Calculated properties

We ran DFT (LDA) on ZrSeS (Imma) (remark: doubtful: it includes the strain energy of another functional's geometry) and found that its mixing enthalpy with respect to Fd$\bar{3}$m ZrS$_2$ and Fd$\bar{3}$m ZrSe$_2$ is -0.245 meV/atom.